crystal	symmetry	system	theory	result
Mo2S3Se	Pmn21	sheet, 1 layer	PBE+D3(BJ)	nearest-neighbor distance averaged over all atoms 2.421 Å; z_max − z_min of the atomic positions 3.294 Å; a-axis lattice constant 3.184 Å; lattice parameter b 5.510 Å
ordered Hg0.5Cd0.5S0.5Te0.5	R3m, no. 160	(11-20) face, 8.7 Å thin film	DFT-PBEsol	nearest-neighbor distance averaged over all atoms 2.566 Å; distance between the top and bottom atomic planes of the slab 7.582 Å; minimum interatomic distance 2.483 Å
Au2Al	-	(110) slab, thickness ~9 Å, Be replacing the outermost Al atoms	DFT (LDA)	nearest-neighbor distance averaged over all atoms 2.511 Å; z_max − z_min of the atomic positions 6.802 Å; substituent–host nearest-neighbor distance in the film 2.427 Å
ordered W0.5Mo0.5S1.25Se0.75	Cm, no. 8	two-dimensional crystal, layer number N = 1	PBE+D3(BJ)	nearest-neighbor distance averaged over all atoms 2.434 Å; z_max − z_min of the atomic positions 3.492 Å; a-axis lattice constant 3.205 Å; lattice parameter b 11.08 Å
TiNiGeSi	Pmn21	(100) surface, 7.6 Å film	DFT-PBEsol	nearest-neighbor distance averaged over all atoms 2.419 Å; distance between the top and bottom atomic planes of the slab 6.187 Å; minimum interatomic distance 2.321 Å
ordered InTe0.5Se0.5	P3m1, no. 156	two-dimensional crystal, 2 monolayers	r2SCAN+D3(BJ)	nearest-neighbor distance averaged over all atoms 2.741 Å; z_max − z_min of the atomic positions 13.89 Å; average spacing between adjacent layers 8.335 Å
MnP-type CoP	-	(100) face, 7.5 Å thin film	DFT-PBEsol	nearest-neighbor distance averaged over all atoms 2.177 Å; distance between the top and bottom atomic planes of the slab 6.750 Å; minimum interatomic distance 2.141 Å
ScAlP2	P3m1, no. 156	(11-20) face, 8.0 Å thin film	DFT-PBEsol	nearest-neighbor distance averaged over all atoms 2.377 Å; distance between the top and bottom atomic planes of the slab 6.511 Å; minimum interatomic distance 2.303 Å